Simulation summary

Calculations on MnFe4Pt3 (Pm) (+2% biaxial strain in the (001) plane) with r2SCAN (remark: doubtful: the cells may differ in a second way, such as a distortion that only some of them made, so their differences needn't come from the stated change) yield a magnetization M of 0.01 μB per atom.
Calculations on Cu$_{3}$Ag (I4/mmm, #139) with AM05 yield a density of states N(E) averaged over approximately E$_{F}$ ± 0.2 eV of 0.281 states/eV per atom and an avg. Fermi velocity v$_{F}$ of 11.27 10⁵ m/s.
With r2SCAN, we obtain for ZrFe$_{2}$In (P4/mmm, #123) (remark: doubtful: it relaxed to a cell whose proportions differ from the given one's by over 8%) a bulk elastic modulus of 101 GPa.
With PBEsol, we obtain for MgIn2S3 (P-3m1) a theoretical density of 4.733 g/cc, an average nearest-neighbor distance ⟨d$_{NN}$⟩ of 2.700 Å, an a of 3.846 Å, a lattice constant c of 9.591 Å and an average distance from the In site to its 6 nearest neighbors of 2.787 Å.
Calculations on LaPd$_{4}$Zn (P$\bar{6}$m2, #187) with HSE06 (remark: doubtful: it includes the strain energy of another functional's geometry) yield a ΔE$_{f}$ of -0.79 eV/atom.
Calculations on Na$_{3}$ClBr$_{2}$ (P$\bar{3}$m1, #164) with HSE06 yield a C$_{33}$ of 36.45 GPa, a C$_{44}$ of 14.66 GPa, a Poisson's ratio ν$_{H}$ in the Hill approximation of 0.252, an isotropic aggregate V$_{P}$ of 3.683 km s⁻¹, a transverse elastic wave velocity in the polycrystal of 2.122 km s⁻¹ and a Debye temperature Θ$_{D}$ from the average sound velocity of 238.6 K.
Calculations on CdLaAu$_{2}$Zn$_{2}$ (P$\bar{3}$m1, #164) (uniaxial strain ∥ [11$\bar{2}$0]: +0.75%) with BLYP yield a density of states N(E) averaged over approximately E$_{F}$ ± 0.2 eV of 0.540 states/eV per atom.
With PBEsol+DMFT, we obtain for ordered Mg$_{0.5}$Cd$_{0.5}$CoTe$_{2}$ (I$\bar{4}$m2, #119) a largest screened d-shell local moment in the paramagnetic phase of 1.319 μ_B, a maximum equal-time d-shell moment of 1.715 μ_B and a quasiparticle mass renormalisation of 3.588.
With r2SCAN, we obtain for WMo$_{2}$O$_{8}$ (C2/m, #12) (remark: doubtful: it includes the strain energy of another functional's geometry) a ΔE$_{f}$ of -2.10 eV/atom.
With PBEsol, we obtain for Sr$_{2}$MnO$_{3}$ (C2/c, #15) (remark: not the ground state; doubtful: the gap is so narrow that the bands may be inverted) an electron effective mass of 0.91 m_e.
Calculations on V$_{6}$Pb$_{2}$O (P$\bar{3}$m1, #164) with PET-MAD-S 1.6 (machine-learned potential) (remark: without LO-TO splitting) yield a highest-frequency Γ mode without LO–TO splitting of 510 cm^-1.
With r2SCAN, we obtain for Ga$_{2}$GeN (P6$_{3}$/mmc, #194) (under 12 GPa pressure) a density of states N(E) averaged over approximately E$_{F}$ ± 0.2 eV of 0.276 states/eV per atom.